Calculated properties

1. bare rutile TiO2(110), ordered monolayer of the thiol C8H18S (R-SH → RS* + H*, R = octyl, H* on a surface anion), packing density 5.23 molecules/nm², 2 per supercell: rev-vdW-DF2 (remark: not checked against measurements; sensitive to the slab's thickness; not every molecule is bonded to the surface; protons moved, so the layer isn't quite the equation's product) reaction energy per molecule (from the uncoated surface and the gas, negative if favourable) -1.21 eV, reaction energy per area (from the uncoated surface and the gas, negative if favourable) -6.3 eV/nm²
2. C2 on the mixed cobalt/silicon-terminated CoSi₂ (110) surface: RPBE//rev-vdW-DF2 (remark: the same calculation in rev-vdW-DF2 missed its lab check) formation energy (against CH4(g) and H2(g)) 4.38 eV
3. the gas-phase reaction YCp3(py) → YCp3 + pyridine, py: pyridine: PBE0-D3(BJ) (remark: not checked against measurements) bond dissociation enthalpy at 298 K 68.1 kJ/mol, reaction entropy at 298 K and 1 bar 158 J/(mol K)
4. N-doped 180° (010) domain wall (N on the O site) in the polar orthorhombic Pca2_1 phase of HfO₂, with the tetragonal pattern kept and the polar layers in register, at -1% biaxial strain across the polar axis, charge -1, defect at (0.25, 0.25, 0.25) of the non-polar parent's cell, 4-fold O site, one defect per 53 Å² of wall, wall moving with oxygen staying in its cation tetrahedron: LDA on r²SCAN+rVV10 geometries (remark: not checked against measurements) barrier for the same area of wall without the defect 0.128 eV
5. β-silicon nitride, Mn_{Si}, energetically preferred configuration in each charge state: HSE (remark: the supercell may bias an open shell's anisotropy; it may have changed its form; not checked against measurements) change in formation energy at +2% biaxial strain in the (001) plane (charge 0) -183 meV
6. clean Ru(0001) surface, bis(ethylcyclopentadienyl)ruthenium adsorbed on a full inhibitor layer of 1,2-ethanedithiol (bound by ethanedithiol → C2H5S2* + ½ H2; 3.2 per nm²), 1.57 nm² supercell: transition-state theory on rev-vdW-DF2//r²SCAN+rVV10 (remark: not checked against measurements; with estimated vibrations) Arrhenius activation energy of molecular desorption (250 °C) 0.55 eV, log10 of the rate constant of molecular desorption in s⁻¹ (150 °C) 11.7, log10 of the rate constant of molecular desorption in s⁻¹ (250 °C) 12.9
7. η-MgZn₂, at the r2SCAN equilibrium geometry: GGA-PBEsol product ρλ of resistivity and mean free path (constant mean free path, along a) 14.3 ×10⁻¹⁶ Ω m², product ρλ of resistivity and mean free path (constant mean free path, along c) 14.5 ×10⁻¹⁶ Ω m², product ρλ of resistivity and mean free path (constant mean free path, from the conductivity's mean over directions) 14.4 ×10⁻¹⁶ Ω m²
8. ordered Sc₀.₁₂₅Al₀.₈₇₅N (Cm, monoclinic), Tiᵢ, ordered alloy: G0W0@r²SCAN + r²SCAN relaxation energies (remark: a lower state may be missing; less sure for a partly filled d or f shell; an unsure finite-size correction; the host's gap may be too narrow; not converged with the cell's size; not checked against measurements) transition level above valence band (+4/+3) 1.56 eV